First-principles data

| formula | symmetry | case | functional | remark | result |
|---|---|---|---|---|---|
| beta-SiC | - | Co-on-Si substitution (Co_Si), 3C polytype, charge -1, spin 2, about D2d symmetry, nucleus: C with 4 Si at 1.88 to 1.90 Å, 4.76 Å from the atom with the most spin, mean of 4 alike | DD-PBE0 on HSE06 geometries | - | ¹³C isotropic hyperfine parameter a_iso 3.12 MHz; dipolar part of the ¹³C hyperfine interaction, (A∥ − A_iso)/2 0.64 MHz; spin density integrated over the atom's Voronoi cell 0.020 electrons |
| adsorbate-free Ir(111) surface | - | ordered monolayer of the carboxylic acid C7HF5O2 (R-COOH → RCOO* + ½ H2, R = pentafluorophenyl), 3.93 molecules/nm², 2 per cell | BEEF-vdW on rev-vdW-DF2 geometries | this kind of calculation missed its lab check; such changes were mostly too negative | change in work function after coating (Δφ) -0.24 eV |
| C-type Y2O3 | - | Ni-on-Y substitution (Ni_Y), Y site type: 6 × O at mean 2.28 Å, spin polarization 2 μB at q = -1 and 1 μB at q = -2, metastable minimum used for q = -2 | HISS + one-dimensional multiphonon theory with HSE06 coupling | a lower electronic state was found; a real capture probably passes through an excited state; one vibration describes it poorly; other routes probably dominate; such values missed their lab check badly, and real capture can be far faster | electron-capture cross section of the -1 charge state at 300 K, direct multiphonon process 4.7e-22 cm² |
| 4% biaxially tensile-strained free-standing ML 2H-WS2 containing one F_S defect | - | - | r²SCAN+rVV10 | a lower bound, as the guest's own compounds aren't counted; not checked against measurements | formation energy of the neutral defect under W-rich conditions, with μ_F referenced to F2 gas -1.35 eV; formation energy of the neutral defect under S-rich conditions, with μ_F referenced to F2 gas -0.16 eV |
| Mo(acac)2* + O* → Mo(acac)* + CH3C(O)2CHC(CH3)O* on Mo(111) | - | acac: acetylacetonate | harmonic transition-state theory on RPBE//rev-vdW-DF2 | - | 200 °C forward rate constant per site at unit coverages, log10(k/s⁻¹) -4.0; 300 °C forward rate constant per site at unit coverages, log10(k/s⁻¹) -1.0; 400 °C forward rate constant per site at unit coverages, log10(k/s⁻¹) 1.1; log10 of the reverse rate constant in s⁻¹ at 300 °C, per site at unit coverages 3.7 |
| Co interstitial in a-MgSiO3 | - | charge state 0, ground-state site in each structural model, averaged over models | PBEsol on r²SCAN geometries | not checked against measurements; a learned potential made the glass; an electronic state is unsure; the glass settled further in some cells; this method may prefer other sites | dissolution energy relative to bulk Co 3.46 eV; formation energy with μ_Co set to the energy of an isolated Co atom -2.36 eV |
| gas-phase dissociative ionization e⁻ + SbCl2(NEtMe) → SbCl2⁺ + NEtMe + 2 e⁻ | - | - | r²SCAN-D4//ωB97X-D3(BJ) | not checked against measurements | reaction threshold energy from thermochemistry at 0 K 10.49 eV |
| Rh | Fm-3m | step along [001] on the (110) surface, unreconstructed, one layer high | PBEsol | not checked against measurements; not converged with the slab's thickness or the k-mesh; not resolved from the numerical error | step-step repulsion strength A (energy per length A/w² at step spacing w) 100 meV Å |
| H-terminated Si(110) except at the reaction site | - | reaction C2H4(g) → C2H4* (addition to dangling bonds; one C atom bonds to each site) at two top atoms that face each other across a trough (bare Ge and bare Ge), A = 1.25 nm² per surface cell | transition-state theory on rev-vdW-DF2//r²SCAN+rVV10 | r2SCAN+rVV10 missed its lab check on barriers | log10 of the reaction rate per free site in s⁻¹ from the gas at 1 Torr and 400 °C 4.0; log10 of the reaction rate per free site in s⁻¹ from the gas at 1 Torr and 600 °C 3.6; log10 of the reaction rate per free site in s⁻¹ from the gas at 1 Torr and 800 °C 3.3; log10 of the reaction rate per free site in s⁻¹ from the gas at 1 Torr and 1000 °C 3.2; log₁₀ of the first-order rate constant for reaction from the adsorbed state, in s⁻¹, at 400 °C 11.9; log₁₀ of the first-order rate constant for reaction from the adsorbed state, in s⁻¹, at 600 °C 12.1 |
| isolated Ni adatom on monolayer MoS2 under 3% biaxial tensile strain | - | - | HSE06+D3(BJ)//r²SCAN+rVV10 | the same calculation in r2SCAN+rVV10 missed its lab check on metal adatoms; D3's coefficients switch near this geometry | adsorption energy relative to the free atom (negative = bound) -2.529 eV |
| GaN (gallium nitride) | - | Li-on-Ga substitution adjacent to a Mg-on-Ga substitution (Li_Ga–Mg_Ga), overall spin moment 1 μB when the defect charge is 0, 2 μB when it is -1, metastable arrangement when it is -1 | HSE06 | such barriers missed their lab check, and real ones can be far lower | classical electron capture barrier at charge 0 from the configuration coordinate diagram 0.08 eV |
| Al2O3/GaN(0001) stack | - | Ga atom (bonded to 1 O at 1.85 Å and 2 N at 1.90 to 1.91 Å; 2.3 Å from the defect's centre; 0.6 Å into the GaN from the interface at the Ga face (0001) of GaN) at an N vacancy with added F (charge +2; 1.3 Å into the GaN from the interface at the Ga face (0001) of GaN) in a stack | r²SCAN ΔSCF on HSE06 geometries | atoms' shifts narrowly missed their lab check; one small model of the interface; the glass has partly ordered | Ga 2p core-level shift (CLS) from the mean binding energy inside the GaN in the absence of the defect 1.99 eV |
| a-In–Ga–Zn–O with cation ratio In:Ga:Zn = 4:1:1 | - | O atom (bonded to 3 In and 1 Zn; 2.52 Å from the defect) at an O vacancy holding one H (charge -1; as H on metal; the missing O was bonded to 4 In; nearest metals In at 1.6 Å, In at 2.0 Å, In at 2.3 Å, In at 2.7 Å and In at 3.8 Å) | r2SCAN | not checked against measurements; a learned potential made the glass; it may ionize in a larger cell; metals trap two of the electrons, and in HSE06 such forms are almost never as stable as charge +1; without the cell's charged background, about 0.2 eV higher per unit of positive charge; with the core hole its sign may differ | initial-state contribution to the O 1s binding energy shift from the average over O atoms in the defect-free film 0.09 eV; initial-state O 1s core-level binding energy shift relative to the same atom in the defect-free structure 0.30 eV |
| H3PO4 attack on a SiF3-OSiH3 cluster representing SiO2 with Si–O bond rupture in aqueous medium | - | explicit solvation +1 H₂O, etchant 1 mol·L⁻¹, associative alternative to the lowest path located | r²SCAN-D4/SMD//B3LYP-D4 | this method missed its lab check | largest free energy barrier at 25 °C measured from the reactants or any preceding minimum 54.2 kJ mol⁻¹ |
| O interstitial near the SiO2/4H-SiC(11-20) interface | - | 1.7 Å from interface 1 on the a-SiO2 side, q = 0: 1 O + 1 Si neighbours, q = -2: 2 Si neighbours | HSE06 | one site in one model; its rebonding leaves an atom further out short of a bond; its depth differs with its charge | total spin moment in charge state -1 1 μ_B; d(O–Si), shortest bond of the O atom, q = -1 1.596 Å; IAO charge of the O atom, charge state -1 -0.92 e; peak single-atom spin from Hirshfeld population analysis, on C, in the -1 charge state 0.59 μ_B |
| tetragonal Ru-Al compound Ru2Al3 | I4/mmm | vacancy-mediated migration of Zr, substitutional on the Al site, paired with an Al vacancy, chemical potentials limited by the elemental phases or spontaneous vacancy formation, competing compounds neglected | RPBE on r²SCAN geometries | the same calculation in r2SCAN missed its lab check; a lower, disordered structure isn't counted; an upper bound; diffusion in real samples may be far faster | Q with thermal equilibrium vacancies (Ru-rich limit) 3.02 eV; Q with thermal equilibrium vacancies (Al-rich limit) 4.14 eV |
| CoSi2 | Fm-3m | antisite disorder, long-range order parameter 0.50, where 1 is ordered and 0 random, begun with parallel moments, atoms at rest, averaged over directions | PBEsol + Kubo-Greenwood | not checked against measurements; the lattice partly rebuilt itself on relaxing; a cell changed shape, which a film might not allow; not fully relaxed | single-spin-channel residual resistivity ρ_0 (spin parallel to the initial magnetisation) 370 μΩ·cm; spin-down residual resistivity (spin antiparallel to the initial moments) 390 μΩ·cm |
| reaction SiH4* → SiH3* + H* on Si-terminated tetragonal MoSi2(112) precovered with 3.6 (Cp) per nm² | - | in-plane cell area 1.65 nm² | RPBE//rev-vdW-DF2 | the barrier may be too high, as the path starts above the reactants' lowest state; the layer rearranges into a higher form than its reference, and a lower one may exist; the search may have missed a lower arrangement of the layer; the reactant is unbound in this method, so this means little | transition-state energy relative to the adsorbed reactant 1.43 eV |
| bare Al(111) | - | ordered monolayer of the sulfonic acid C8H18O3S (R-SO3H → RSO3* + ½ H2, R = octyl), 3.63 molecules per nm², 1 per cell | rev-vdW-DF2 | this kind of calculation missed its lab check; such tilts were far too large | cant angle of the chains from the surface normal 44 degrees |
| hydroxylated rutile SnO2(110), with 4.7 terminal OH and 4.7 bridging OH per nm² | - | reaction O-H* + O-Sn(tBu)(NMe2)2* → (O)2Sn(tBu)(NMe2)* + HNMe2 (later ligand exchange; following O-H* + Sn(tBu)(NMe2)3 → O-Sn(tBu)(NMe2)2* + HNMe2; the grafted Sn is bonded to one O of the surface), 1.29 nm² cell | r²SCAN+rVV10 | sensitive to the slab's thickness | ΔZPE of reaction (to separated products) -0.02 eV |
| Pd5/Ag(111) | - | most favorable adsorption geometry found, cluster unreacted with the surface | RPBE | the same calculation in r2SCAN+rVV10 missed its lab check; rests on an intact structure that is metastable against reacting with the surface | E_b/n relative to isolated adatoms (positive = attractive) 0.40 eV; single-atom removal energy, referenced to an isolated adatom on the surface 0.60 eV; mean adsorption energy per atom relative to free atoms (positive = exothermic) 2.47 eV; fragmentation energy into adsorbed clusters of 3 and 2 atoms 0.84 eV |
| BAs (F-43m) with 6.25% of the As atoms replaced by Se (2.3×10²¹ cm⁻³) | - | ordered array of charge-neutral dopants, undoped r2SCAN cell parameters, dopant point group -43m | r2SCAN | not checked against measurements | ⟨d_NN⟩ around Se 2.132 Å; Se off-centering distance 0.00 Å; mean radius R_1 of the replaced atom's first coordination shell in the dopant-free host 2.072 Å |
| AlN(0001) surface with 75% of the surface Al sites terminated by OH and 25% by H2O | - | band of the O-H stretch of OH bonded to Al (one mode per cell), in-plane cell area of 1.0 nm² | r²SCAN+rVV10 | not checked against measurements; the slab has an unscreened polarization field; noisy force constants | I_IR per cell (E ⊥ surface) 9.4 km/mol |
| a-In-Ga-O (cation ratio In:Ga = 1:2) | - | H atom (neighbours Ga at 1.62 Å (which has 4 O), Ga at 1.93 Å (5 O); nearest O at 2.44 and 2.59 Å) at an O vacancy holding one H (charge 0; as H on metal; the missing O was bonded to 3 Ga; nearest metals Ga at 1.6 Å, Ga at 2.2 Å, Ga at 2.6 Å, Ga at 2.8 Å and Ga at 3.1 Å) | r2SCAN | a learned potential made the glass; this form is never the stable one in HSE06 | s-like net spin within the atom's PAW radius 0.007 electrons |
| α-cristobalite SiO2(101) with a single-silanol density of 4.9 nm⁻² | - | band of the Si-O stretch of OH bonded to Si (mixed with the bend of OH bonded to Si; motion of the slab's own bonds; the lower in wavenumber of 2 such; 2 modes per cell) at the reacting site after the step Ru(chd)(CO)3 → Ru(chd)(CO)2* + CO (chd = 1,3-cyclohexadiene), in-plane cell area of 1.6 nm² | r²SCAN+rVV10 | not checked against measurements; the product may have lower forms | I_IR per cell (E ⊥ surface) 92 km/mol |
| gas-phase silylation YCp3 + SiH4 → Y(SiH3)Cp2 + CpH | - | - | ωB97X-D3(BJ) | - | d(Y-C) for the reacting bond of reactant 1 2.64 Å; Mayer bond order of the reacting Y-C bond in the first reactant 1.49; Hirshfeld charge q_Y in reactant 1 0.56 e; H–Si bond length (reacting bond, second reactant) 1.48 Å; second-reactant Mayer bond order for the H–Si bond that undergoes reaction 0.96 |
| the gas-phase ligand exchange ZrCl4 + SiF4 → ZrCl3F + SiClF3 | - | - | ωB97X-D3(BJ) | - | ΔS_r(T = 298 K, P = 1 bar) 25.7 J/(mol K); ΔZPE_rxn -1.4 kJ mol⁻¹ |
| 5-layer stack of H-MoTe2 in AbA BcB AbA CaC AbA stacking | - | site letters run upward through the stack, cations lowercase and anions uppercase | LDA | not checked against measurements | van der Waals gap between the facing atomic planes of layers 1 and 2 from the bottom 3.330 Å; van der Waals gap between the facing atomic planes of layers 2 and 3 from the bottom 3.339 Å; van der Waals gap between the facing atomic planes of layers 3 and 4 from the bottom 3.344 Å; van der Waals gap between the facing atomic planes of layers 4 and 5 from the bottom 3.335 Å |
| Al2SbAs | P-4m2 | interstitial W, an ordered alloy | HSE06 | a lower state may be missing; spin-orbit coupling matters here, and is left out; less sure for a partly filled d or f shell; this method missed its lab check | (+/0) thermodynamic transition level above the valence band edge 0.90 eV; (+/0) thermodynamic transition level below the conduction band edge 0.45 eV |
| pseudomorphic Si0.5Ge0.5/Si(001) | - | Si atom (bonded to 4 Si at 2.34 to 2.60 Å; 2.1 Å from the defect's centre; 7.7 Å into the Si0.5Ge0.5 from the other interface) at a Ge vacancy (charge -2; 7.8 Å into the Si0.5Ge0.5 from the interface) in a stack | PBEsol ΔSCF on HSE06 geometries | atoms' shifts narrowly missed their lab check; one small model of the interface; the frozen core made Si's shifts 12% too large in test molecules | ΔE_B(Si 2p) relative to the same atom in the defect-free system -0.59 eV; initial-state contribution to the Si 2p core-level shift relative to the same atom without the defect -0.43 eV; final-state component of the Si 2p CLS vs. the same atom in the defect-free cell -0.16 eV |
| Cd on B's site beside a vacancy of N in free-standing monolayer h-BN | - | - | r²SCAN+rVV10 | depends on the cell's size; a lower bound, as the guest's own compounds aren't counted; not checked against measurements | neutral defect formation energy under B-rich conditions, with μ_Cd referenced to hcp Cd 6.78 eV; neutral defect formation energy under N-rich conditions, with μ_Cd referenced to hcp Cd 6.78 eV |
| otherwise clean InN(10-10) | - | reaction Mg(C5H5)2(g) + NH2* → NH(MgC5H5)* + C5H6(g) (exchange with a surface group; the two bonds swap partners) at a surface In atom, a neighbouring N bears H, 1.61 nm² cell | HSE06-D3(BJ)//r²SCAN+rVV10 | not checked against measurements; a higher saddle may lie on the way; a lower path may exist; the saddle covers only a later part of the step; the saddle covers only part of the step; the surface rearranged as it relaxed | barrier for the back reaction of the adsorbed products 1.41 eV |